[PET-OMat-S (machine-learned potential)] Ni7Fe in C2/m: incompressibility = 183 GPa
[DFT (PBE)] YLa5O9 in R3: average volume per atom = 16 Å^3/atom
[MACE-MPA-0 (machine-learned potential)] AlFeLa2O6 in P4/mmm (remark: without LO-TO splitting): highest optical phonon frequency at Γ = 592 cm^-1
[DFT (r2SCAN)] ordered Hf0.25Zr0.75N in Cmmm: maximum first-shell Zr–neighbour separation r_max = 2.328 Å
[hybrid DFT (HSE06)] CdMnSSe in P3m1, spins alternating (10-11) planes: maximum spin magnetic moment on a single atom = 4.286 Bohr magnetons
[DFT (PBE)] AgLaO3 in Pm-3m, pressure: 10 GPa: density of electronic states g(E) within roughly 0.2 eV on either side of the Fermi level = 0.170 states/eV per atom
[LAK] Ge5Si in Imm2: average volume per atom = 24 Å^3/atom
[DFT (PBE)] bcc Fe in Im-3m, +2% biaxial strain in the (001) plane, other dimensions held (remark: doubtful): spin polarisation of the electronic states near the Fermi level = 39.31 %, strain energy per atom = 10.49 meV atom⁻¹
[PBE+D3(BJ)] CdF2 in P42/mnm (remark: doubtful): average nearest-neighbor distance = 2.232 Å, unit cell dimension c = 3.555 Å, average Cd-site bond length (2 nearest neighbors) = 2.232 Å
[DFT (PBE)] NiPt3Si4 in Pmc21, (001) in-plane biaxial strain of +1.5% (remark: doubtful): strain energy per atom = 5.089 meV atom⁻¹
[DFT (PBEsol)] InGa2P2As in Imm2, -2.4% uniaxial strain along [100]: maximum first-shell Ga–neighbour separation r_max = 2.437 Å, average strain perpendicular to the loading direction = 0.581 %
[hybrid DFT (HSE06)] CdI2-type SiS2: computed minimum direct band gap = 2.866 eV